Computed values

Calculations on Mn on Si's site in zinc-blende SiGe [F-43m] (an ordered alloy, charge 0, spin 3/2, about C3v symmetry, nucleus: Ge with 4 Si at 2.40 to 2.41 Å, 6.05 Å from the atom with the most spin, mean of 6 alike) with DFT-HSE06 (remark: may be spin-contaminated; sensitive to the k-mesh) yield a net unpaired spin inside the atomic Voronoi polyhedron of -0.025 electrons, an atomic s spin population ρ_s (PAW sphere) of -0.001 electrons, a N_p↑ − N_p↓ in the atom's PAW sphere of -0.015 electrons and a N_d↑ − N_d↓ in the atom's PAW sphere of -0.001 electrons.